Computed values

strained cells' levels (r2SCAN, without spin-orbit coupling) gives CoVSi in F-43m (temperature: 300, bands: hse06, carriers: holes, doping: 19) a hole deformation potential Ξ_h of 1.8 eV.
r2SCAN+rVV10 gives BiIr2Te3 in P-3m1 a net spin moment of 0.00 μB/atom.
r2SCAN+rVV10 gives a (110)-oriented surface of Nb3TiAg8Sr3O13 in P-1 a γ_surf of 1.24 J/m^2.
HSE06 predicts that Al4ZnP4S in R3m has a calculated band gap of 2.31 eV.
r2SCAN gives ReNa4O5 in P-1 a B_0 of 71 GPa.
AMSET without the carriers' screening of phonons (r2SCAN's bands fitted to HSE06's, with spin-orbit coupling) gives Cu3CsO2 in P-3m1 (temperature: 900, bands: hse06, carriers: electrons, doping: 19) a S (AMSET, n_e = 10¹⁹ cm⁻³, T = 900 K) of -523 μV K⁻¹, an AMSET-calculated power factor (PF) at 900 K, maximised over electron concentration of 7.2 μW/(cm K²), a (S²σ)_max along the best-performing axis (n-type, T = 900 K, AMSET) of 7.5 μW/(cm K²), an AMSET peak σS² along the most favourable axis divided by σS² along the least favourable axis at equal n-type doping and 900 K of 1.1 and a maximum n-type thermoelectric figure of merit at 900 K for an assumed κ_L of 0.49.
anisotropic Eliashberg theory in r2SCAN predicts that AlTiB4 in P6/mmm has an anisotropic Eliashberg T_c (r2SCAN) of 0.0 K.
r2SCAN predicts that B4C in Cm has a density of 2.54 g/cc, a formation energy with respect to competing phases of -42 meV per atom and a crystal binding energy relative to isolated atoms of 6.60 eV atom⁻¹. When B4C (boron carbide type, R-3m) is measured, the density is 2.52 g/cm³. When B4C (rhombohedral, R-3m) is measured, the cohesive energy is 6.36 eV per atom (atomization energy from thermochemical data at 298 K).